First-principles data

PET-MAD-S 1.6 (machine-learned potential) run on Ga1 H2 La1 Te2 (space group Pmm2, no. 25) finished: wavenumber of the lowest-lying optical phonon at the Brillouin zone centre (negative if imaginary) = -56.01 1/cm
SevenNet-0 (machine-learned potential) run on Pd2 Si1 (space group Fm-3m, no. 225) finished: wavenumber of the lowest-lying optical phonon at the Brillouin zone centre (negative if imaginary) = 168.0 1/cm
PET-MAD-S 1.6 (machine-learned potential) run on NaNbS2 (space group P63/mmc), -3.6% biaxial strain in the (10-10) plane, other dimensions held finished: wavenumber of the lowest-lying optical phonon at the Brillouin zone centre (negative if imaginary) = 67.39 1/cm
PET-OMAD-S+D3(BJ) (machine-learned potential) run on In2 S1 Se1 (space group R3m, no. 160), ε_biax = +1.5% in the (0001) plane finished: wavenumber of the lowest-lying optical phonon at the Brillouin zone centre (negative if imaginary) = 30.42 1/cm